cation–anion codoped Pca2₁ HfO2 (V on 6.25% of cation sites, N on 3.12% of anion sites), no applied stress, one quasirandom Hf30V2O62N2 supercell, single-domain homogeneous reversal by way of the T phase (P4_2/nmc) | DFT-LDA (remark: the same calculation in r2SCAN+rVV10 missed its lab check; real films switch at far lower fields) | Ec,int from the path's maximum slope, forward direction 13.8 MV/cm | intrinsic switching field from the maximum slope of the energy path, backward 22.0 MV/cm
polar orthorhombic Hf0.5Zr0.5O2 whose cation sites are 6.25% Al and 6.25% Y, with 3.12% of the O sites vacant to compensate, no applied stress, one quasirandom Hf14Zr14Al2Y2O62 supercell, single-domain homogeneous reversal, Pbcm-mediated, O crossing from one side of the cation planes to the other | DFT-LDA (remark: the same calculation in r2SCAN+rVV10 missed its lab check; real films switch at far lower fields) | Ec,int from the path's maximum slope, forward direction 15.6 MV/cm | intrinsic switching field from the maximum slope of the energy path, backward 17.5 MV/cm
HfO2:Ce (Pca2₁, Ce on 25% of cation sites), no applied stress, one quasirandom Hf24Ce8O64 supercell, single-domain homogeneous reversal by way of the T phase (P4_2/nmc) | r2SCAN meta-GGA (remark: the same calculation in r2SCAN+rVV10 missed its lab check; the tetragonal structure is distorted; real films switch at far lower fields) | Ec,int from the path's maximum slope, forward direction 8.9 MV/cm | intrinsic switching field from the maximum slope of the energy path, backward 7.8 MV/cm
polar orthorhombic Hf0.5Zr0.5O2 whose cation sites are 3.12% Y and 3.12% Sc, with 1.56% of the O sites vacant to compensate, no applied stress, one quasirandom Hf15Zr15YScO63 supercell, single-domain homogeneous reversal by way of the T phase (P4_2/nmc) | DFT (PBEsol) (remark: the same calculation in r2SCAN+rVV10 missed its lab check; real films switch at far lower fields) | Ec,int from the path's maximum slope, forward direction 11.1 MV/cm | intrinsic switching field from the maximum slope of the energy path, backward 10.1 MV/cm
polar Pca2₁ orthorhombic HfO2, (111)-oriented film under +1% epitaxial (biaxial) strain, coherent polarization switching through the tetragonal phase | r2SCAN meta-GGA (remark: the same calculation in r2SCAN+rVV10 missed its lab check; real films switch at far lower fields) | Ec,int from the path's maximum slope, forward direction 18.6 MV/cm | intrinsic switching field from the maximum slope of the energy path, backward 18.7 MV/cm
Sc-doped polar orthorhombic (Pca2_1) ZrO2 with Sc on 6.25% of cation sites, compensating vacancies on 1.56% and uncompensated vacancies on 1.56% of the O sites, no applied stress, one quasirandom Zr30Sc2O62 supercell, single-domain homogeneous reversal, Pbcm-mediated, O crossing from one side of the cation planes to the other | DFT-LDA (remark: the same calculation in r2SCAN+rVV10 missed its lab check; real films switch at far lower fields) | Ec,int from the path's maximum slope, forward direction 14.1 MV/cm | intrinsic switching field from the maximum slope of the energy path, backward 13.8 MV/cm
ZrO2:Ge (Pca2₁, Ge on 6.25% of cation sites), (001) epitaxial film, biaxial strain of 0%, alloy modelled by one Zr30Ge2O64 SQS, spatially uniform switching via a tetragonal structure | DFT-LDA (remark: the same calculation in r2SCAN+rVV10 missed its lab check; real films switch at far lower fields) | Ec,int from the path's maximum slope, forward direction 9.7 MV/cm | intrinsic switching field from the maximum slope of the energy path, backward 7.5 MV/cm
Pca2₁ ZrO2 with Ge on 12.5% of the cation sites, clustered on neighbouring sites, homogeneous switching via polar/spacer layer exchange, stress-free Zr28Ge4O64 cell | r2SCAN meta-GGA (remark: the same calculation in r2SCAN+rVV10 missed its lab check; real films switch at far lower fields) | Ec,int from the path's maximum slope, forward direction 4.1 MV/cm | intrinsic switching field from the maximum slope of the energy path, backward 2.5 MV/cm